Computed values

LDA run on L21 AlCo₂Mn, Cu-for-Co substitution (Cu_Co), dopant: Cu, 6.25% finished: density of states within about 0.4 eV of the Fermi level = 0.690 states/eV per atom, spin polarisation near the Fermi level = 53.28 %, net spin moment of the cell = 32.87 μB, largest spin moment on one atom = 2.582 μB
MACE-MPA-0 (machine-learned potential) run on ZnNi₄ [R3̄m, No. 166] finished: volume = 11.4 Å³ per atom
HSE12 run on zinc(II) bromide (110) surface [I4̄2d, No. 122], 8.2 Å thick film finished: electron affinity = 3.28 eV
HSE06 run on NiPd₂Co₂ (112̄0) surface [R3m, No. 160], 5.2 Å thick film finished: theoretical band gap = 0.00 eV
PBEsol run on Mo₈V [I4/mmm, No. 139] finished: volume = 15.1 Å³ per atom
r2SCAN+rVV10 run on YSc3Sb4 [Cmmm], Zr substituting for Sc (site 1 of 2), 1 in 12 (remark: doubtful: it includes the strain energy of another functional's geometry) finished: substitution energy = 0.64 eV
PET-MAD-S 1.6 (machine-learned potential) run on ZrHfCS [P3̄m1, No. 164], Te-for-S substitution (Te_S), substituted fraction x = 1/8 finished: substitution energy = 2.83 eV
r2SCAN+rVV10 run on Pd2Ni [Immm], (110) surface, 10.8 Å film (remark: doubtful: it includes the strain energy of another functional's geometry) finished: surface energy = 1.81 J/m²
r²SCAN run on Sn₅Cu₆Au [P6̄m2, No. 187] finished: density of states within about 0.4 eV of the Fermi level = 0.349 states/eV per atom
LDA run on manganese ditelluride [Cmcm, No. 63], Nb-for-Mn substitution (Nb_Mn), substituted fraction x = 1/8 (remark: doubtful: it includes the strain energy of another functional's geometry) finished: substitution energy = -0.89 eV
rVV10 run on niobium trisulphide-I [P1̄, No. 2], Ti-for-Nb substitution (Ti_Nb) (site 2 of 2), substituted fraction x = 1/8 finished: density of states within about 0.4 eV of the Fermi level = 0.263 states/eV per atom
r2SCAN+D3(BJ) run on In₂Po₅ [C2/m, No. 12], sheet, layer count 2 finished: mean electron mass = 0.20 electron masses